| formula | symmetry | case | functional | remark | result |
|---|---|---|---|---|---|
| cubic ZnTe | - | germanium substituting for zinc (Ge_Zn), most favourable atomic arrangement for each defect charge | hybrid DFT (HSE06) | not checked against measurements | V_rel (q = 0) 17.4 Å^3; slope of the defect formation energy versus biaxial strain in the (001) plane (tensile positive) for charge state 0 -48 meV/%; strain derivative of the defect formation energy under uniaxial tension along [110], charge state 0 -23 meV/% |
| alpha-Al2O3 | R-3c | C on O's site next to Ge on Al's site, in its lowest form at each charge | DD-r²SCAN | not checked against measurements | V_rel (q = 0) 6.7 Å^3 |
| wurtzite GaN | - | cadmium–fluorine defect pair (Cd_Ga–F_i), most favourable atomic arrangement for each defect charge | hybrid DFT (HSE06) | the spin is unsure; not checked against measurements | V_rel (q = 0) 19.3 Å^3; slope of the defect formation energy versus biaxial strain in the (001) plane (tensile positive) for charge state 0 -255 meV/%; strain derivative of the defect formation energy for uniaxial stress along [100] (tensile strain positive), charge state 0, minimum over defect orientations -92 meV/%; highest slope of formation energy vs. tensile strain among defect orientations, uniaxial stress along [100], charge 0 -76 meV/% |
| alpha-quartz SiO2 | P3221 | As on Si's site next to C on O's site, in its lowest form at each charge | DFT (r2SCAN) | not checked against measurements | V_rel (q = 0) 28.0 Å^3 |
| 4H-SiC | - | chlorine–magnesium defect pair (Cl_C–Mg_Si), most favourable atomic arrangement for each defect charge | hybrid DFT (HSE06) | not checked against measurements | defect relaxation volume in charge state +1 at EF = E_VBM 15.4 Å^3; relaxation volume for q = +1, EF at the CBM 15.8 Å^3; dΔE_f/dε for (001) in-plane biaxial strain (positive in tension), q = +1, εF = 0 at the VBM -423 meV/%; strain derivative of the defect formation energy for uniaxial stress along [100] (tensile strain positive), charge state +1, EF at the VBM, minimum over defect orientations -211 meV/%; formation energy change per unit tensile strain under [100] uniaxial stress, highest value over orientations, q = +1, EF at the valence band maximum -146 meV/% |
| HfZrO4 | Pc | nitrogen–scandium defect pair (N_O–Sc_Hf), ordered alloy, lowest-energy configuration for each charge state | hybrid DFT (HSE06) | not checked against measurements | defect relaxation volume in charge state +1 at EF = E_VBM 4.6 Å^3; relaxation volume for q = +1, EF at the CBM 6.3 Å^3 |
| HfSiO4 | I41/amd | interstitial Zr, in the lowest form on its migration path | hybrid DFT (HSE06) | not checked against measurements | defect relaxation volume in charge state +2 at EF = E_VBM 16.1 Å^3; relaxation volume for q = +2, EF at the CBM 24.0 Å^3 |
| zinc-blende InP | F-43m | technetium substituting for indium (Tc_In), most favourable atomic arrangement for each defect charge | DFT (r2SCAN) | - | defect relaxation volume in charge state +1 at EF = E_VBM -12.3 Å^3; relaxation volume for q = +1, EF at the CBM 1.4 Å^3; dΔE_f/dε for (001) in-plane biaxial strain (positive in tension), q = +1, εF = 0 at the VBM 48 meV/%; strain derivative of the defect formation energy under uniaxial tension along [110], charge state +1, Fermi level at the VBM 24 meV/% |
| beta-Ga2O3 | C2/m | beryllium–lithium defect pair (Be_Ga–Li_Ga), most favourable atomic arrangement for each defect charge | DD-r²SCAN | not checked against measurements | defect relaxation volume in charge state -2 at EF = E_VBM -2.5 Å^3; relaxation volume for q = -2, EF at the CBM -16.9 Å^3 |
| zinc-blende GaP | F-43m | N on P's site next to a vacancy of Ga, in its lowest form at each charge | DFT (r2SCAN) | not checked against measurements | defect relaxation volume in charge state -3 at EF = E_VBM -24.7 Å^3; relaxation volume for q = -3, EF at the CBM -15.5 Å^3; dΔE_f/dε for (001) in-plane biaxial strain (positive in tension), q = -3, εF = 0 at the VBM 155 meV/%; strain derivative of the defect formation energy for uniaxial stress along [110] (tensile strain positive), charge state -3, EF at the VBM, minimum over defect orientations 53 meV/%; formation energy change per unit tensile strain under [110] uniaxial stress, highest value over orientations, q = -3, EF at the valence band maximum 99 meV/% |
| monoclinic HfO2 | - | lanthanum–tungsten defect pair (La_Hf–W_Hf), most favourable atomic arrangement for each defect charge | DD-r²SCAN | not checked against measurements | defect relaxation volume in charge state -1 at EF = E_VBM 13.2 Å^3; relaxation volume for q = -1, EF at the CBM 12.0 Å^3 |
| C-type Sc2O3 | - | nitrogen–zirconium defect pair (N_O–Zr_Sc), most favourable atomic arrangement for each defect charge | hybrid DFT (HSE06) | not checked against measurements | defect relaxation volume in charge state -2 at EF = E_VBM 9.8 Å^3; relaxation volume for q = -2, EF at the CBM 7.2 Å^3; lowest (most negative or least positive) strain derivative of the formation energy among defect orientations, (001) biaxial tension, charge state -2, Fermi level at the valence band maximum -127 meV/%; max. slope of formation energy vs. (001) biaxial tensile strain across orientational variants of the defect, q = -2, EF = VBM -124 meV/%; strain derivative of the defect formation energy for uniaxial stress along [110] (tensile strain positive), charge state -2, EF at the VBM, minimum over defect orientations -82 meV/%; formation energy change per unit tensile strain under [110] uniaxial stress, highest value over orientations, q = -2, EF at the valence band maximum -13 meV/% |